{"formula": "monoclinic Pb3Sn3Se4Te2", "sg": "C2/m", "xc": "PBEsol", "E_f [eV/atom]": -0.42}
{"formula": "rhombohedral Pb2CGe", "sg": "R3m", "case": "uniaxial strain ε = +1.5% along [0001]", "xc": "PBEsol", "cell volume per atom [Å³ per atom]": 24.9}
{"formula": "In2Ga4AlAs7", "sg": "R3m", "xc": "PET-OMAD-S (machine-learned potential)", "cell volume per atom [Å³ per atom]": 24.3}
{"formula": "trigonal AsInPbCl6", "sg": "P312", "xc": "SevenNet-0 (machine-learned potential)", "cell volume per atom [Å³ per atom]": 33.3}
{"formula": "SnPt2SSe5", "sg": "Cm", "xc": "r2SCAN+D3(BJ)", "D_calc [g/cc]": 7.618, "average nearest-neighbor distance [Å]": 2.497, "cell length a [Å]": 19.28, "lattice parameter b [Å]": 3.729, "lattice constant c [Å]": 5.673, "angle between the a and c axes of the conventional cell [°]": 90.33}
{"formula": "monoclinic Pd2PtCd2O8", "sg": "C2/m", "xc": "r2SCAN", "E_f [eV/atom]": -0.83}
{"formula": "cubic CuCr2Te4", "sg": "Fd-3m", "case": "parallel spin alignment", "xc": "r2SCAN", "magnetization M [μ_B/atom]": 0.78, "experiment": "CuCr2Te4 (spinel, Fd-3m): saturation moment per atom = 0.704 μB (4 K)"}
{"formula": "rhombohedral YCr2AlO6", "sg": "R3", "xc": "TASK", "remark": "doubtful", "electron effective mass [mₑ]": 1.66}
{"formula": "tetragonal CsAgBr2I", "sg": "I4/mmm", "xc": "SCAN", "calculated E_gap [eV]": 0.00}
{"formula": "PbSi5Se8", "sg": "C2/m", "xc": "r2SCAN+rVV10", "D_calc [g/cc]": 5.362, "average nearest-neighbor distance [Å]": 2.563, "cell length a [Å]": 29.10, "lattice parameter b [Å]": 3.478, "lattice constant c [Å]": 6.090, "angle between the a and c axes of the conventional cell [°]": 100.2}
{"formula": "tetragonal V5Se4", "sg": "I4/m", "xc": "r2SCAN", "cell length a [Å]": 9.275, "lattice constant c [Å]": 3.339, "D_calc [g/cc]": 6.598, "average nearest-neighbor distance [Å]": 2.484, "shortest bond length from Se to its first coordination sphere [Å]": 2.465, "largest Se–ligand distance in the first coordination shell [Å]": 2.638}
{"formula": "monoclinic GeH3BCl5PSn", "sg": "P21/m", "case": "pressure: 1 GPa", "xc": "HSE06+D3(BJ)", "remark": "doubtful", "directional harmonic mean hole mass ⟨1/m_h*⟩⁻¹ [mₑ]": 2.298}
{"formula": "cubic Ag3TlZrS4", "sg": "P-43m", "case": "fixed Ag3TlTiS4 cell", "xc": "BEEF-vdW", "calculated lowest direct bandgap [eV]": 2.606}
{"formula": "tetragonal MoCu8", "sg": "I4/mmm", "xc": "PBEsol", "remark": "without LO-TO splitting", "highest phonon wavenumber at q = 0 (without LO–TO splitting) [1/cm]": 267}
{"formula": "monoclinic NiPtTe10", "sg": "C2/m", "xc": "r2SCAN", "cell volume per atom [Å³ per atom]": 29.5}
{"formula": "monoclinic Ti8MnWCo2", "sg": "C2/m", "case": "[100]–[010] shear strain: +1.5%", "xc": "SevenNet-l3i5 (machine-learned potential)", "E(ε) − E(0) [meV/atom]": 0.458, "shear stress [GPa]": 0.659}
{"formula": "trigonal Hg3SSe2", "sg": "P3m1", "case": "uniaxial strain ε = +2% along [0001]", "xc": "r2SCAN", "E(ε) − E(0) [meV/atom]": 2.110, "uniaxial normal stress (compression negative) [GPa]": 1.211}
{"formula": "orthorhombic Ba2IrPtIn4", "sg": "Amm2", "case": "uniaxial strain ε = +1% along [010]", "xc": "r2SCAN", "E(ε) − E(0) [meV/atom]": 0.571, "uniaxial normal stress (compression negative) [GPa]": 0.624}
{"formula": "monoclinic FrK2AgAu2As2", "sg": "C2/m", "xc": "HSE06", "calculated E_gap [eV]": 1.51}
{"formula": "tetragonal FePt4PdAs", "sg": "P4/mmm", "case": "fixed FePt4PdP cell", "xc": "LDA", "magnetization M [μ_B/atom]": 0.00}
{"formula": "tetragonal Sr2SH2", "sg": "I4/mmm", "xc": "r2SCAN", "calculated E_gap [eV]": 3.05}
{"formula": "orthorhombic FeB", "sg": "Pnma", "case": "parallel spin alignment", "xc": "PBEsol", "calculated E_gap [eV]": 0.00, "experiment": "FeB (Pnma): band gap = 0 eV (a metal, no gap)"}
{"formula": "rhombohedral SiZr3SnO10", "sg": "R3m", "xc": "MACE-MPA-0 (machine-learned potential)", "lowest zone-center optical phonon frequency (negative if imaginary) [1/cm]": -314.0}
{"formula": "orthorhombic CoNi5Cu10", "sg": "Cmmm", "xc": "vdW-DF", "magnetization M [μ_B/atom]": 0.16}